According to MACE-MPA-0 (machine-learned potential), Ta4W4CuRu (space group Cmmm) has a heat of formation of -0.06 eV/atom. According to PBEsol+D3(BJ), the strontium lanthanum silver selenide SrLaAgSe3 (space group C2/m) (remark: doubtful: it includes the strain energy of another functional's geometry) has a heat of formation of -1.55 eV/atom. At the optB86b-vdW level, Bi2S2Se (space group Immm) (remark: doubtful: it includes the strain energy of another functional's geometry) shows a heat of formation of -0.38 eV/atom. At the DFT (LDA) level, Ca2PdIn (space group P4/mmm) (remark: doubtful: it includes the strain energy of another functional's geometry) shows a heat of formation of -0.58 eV/atom.